Simulation summary

| crystal | space group | case | functional | computed band gap [eV] | measured |
|---|---|---|---|---|---|
| CaC$_{2}$-I | I4/mmm | -3% uniaxial strain along [110] | PBEsol+D3 | 0.74 | - |
| zinc-blende CdS | F-43m | +4.5% biaxial strain in the (001) plane | HSE06@PBE | 1.78 | unstrained CdS (sphalerite, F-43m): band gap = 2.42 eV (298 K) |
| diamond (C) | - | at 20 GPa | r2SCAN meta-GGA | 4.43 | C (diamond, Fd-3m) at ambient pressure: band gap = 5.33 eV (298 K) |
| cubic BaF$_{2}$ | Fm-3m | - | r2SCAN+rVV10 | 7.30 | band gap = 10.5 eV |